Calculated properties

With DFT (r2SCAN), we obtain for DyFe2Ge2 [No. 139] a width of the hyperbolic region of 0.00 eV and an avg. Im ε_inter for λ from 800 to 2500 nm of 26. Calculations on Rh2AuGa2 [No. 127] with DFT (r2SCAN) yield a plasma frequency of 4.89 eV, a square root of the mean-square Fermi velocity of 5.66 ×10⁵ m/s, a product of resistivity and mean free path of 12.5 ×10⁻¹⁶ Ω m², a plasma frequency along the direction where it is lowest of 4.68 eV, a maximum Drude plasma frequency of 5.29 eV and a figure of merit ρλ along the optimal transport axis of 10.1 ×10⁻¹⁶ Ω m². Calculations on Ca8MgCu2 [No. 12] with DFT (r2SCAN) yield a resistivity–mean free path product along the worst axis of 30.1 ×10⁻¹⁶ Ω m². With hybrid DFT (HSE06), we obtain for Mn2PdI6 [P-31m] a magnitude of the largest Mn magnetic moment within atomic spheres of 4.62 μ_B and a magnitude of the largest Pd magnetic moment within atomic spheres of 1.01 μ_B. Calculations on Ta3Nb13 [No. 38] with DFT (r2SCAN) (remark: metallic, and in good metals electrons carry most of the heat) yield a K/G of 5.51, a longitudinal sound velocity vL of 4.71 km s⁻¹, a vt of 1.80 km s⁻¹, an average speed of sound of 2.04 km s⁻¹, a Debye characteristic temperature of 232 K and a κph,min of 0.67 W/(m·K). With DFT (r2SCAN), we obtain for Mg5PdZn2 [I4/mcm] a bulk modulus K of 58 GPa. With DFT (r2SCAN), we obtain for NiTeS2 [R-3m] a nearest-neighbour Ni–S distance of 2.34 Å and a nearest-neighbour Te–S distance of 2.61 Å. With r2SCAN+U, we obtain for Ba2FeAs2O6 [C2/m] an electron effective mass m* of 1.30 mₑ. With DFT (r2SCAN), we obtain for Nb2GaN [No. 194] a mean atoms-in-molecules (AIM) charge on Nb of 1.10 e, a mean atoms-in-molecules (AIM) charge on Ga of -0.53 e and a mean atoms-in-molecules (AIM) charge on N of -1.68 e. With hybrid DFT (HSE06), we obtain for ScCr(BO3)2 [No. 148] a magnitude of the largest Cr magnetic moment within atomic spheres of 2.50 μ_B. Calculations on ScNi [No. 63] with DFT (r2SCAN) yield a resistivity–mean free path product along the worst axis of 23.8 ×10⁻¹⁶ Ω m². Calculations on BaAgO2 [No. 123] with DFT (r2SCAN) yield an ε2^inter(0.5 eV) of 0.00, an ε2^inter(0.75 eV) of 0.03, an ε2^inter(1 eV) of 0.19, an ε2^inter(1.25 eV) of 0.58, an ε2^inter(1.5 eV) of 0.74 and an ε2^inter(2 eV) of 0.80. With DFT (r2SCAN), we obtain for TaFeGe [No. 62] a magnitude of ms(Fe) with SOC of 2.51 μ_B. Calculations on CsCuS4 [P212121] with r2SCAN+rVV10 shifted to the HSE06 gap yield an a-axis refractive index at 589 nm of 2.79, a real part of the refractive index for E ∥ b at 589 nm of 2.45 and a refractive index for 589 nm light polarised parallel to the c-axis of 2.12. With DFT (r2SCAN), we obtain for La2In3Sn3 [No. 47] a dNN(In–In) of 3.33 Å, a nearest-neighbour La–Sn distance of 3.34 Å and a nearest-neighbour In–Sn distance of 3.36 Å. With r2SCAN+rVV10, we obtain for ZnBr2 [No. 142] a mean atoms-in-molecules (AIM) charge on Zn of 1.02 e and a mean atoms-in-molecules (AIM) charge on Br of -0.51 e.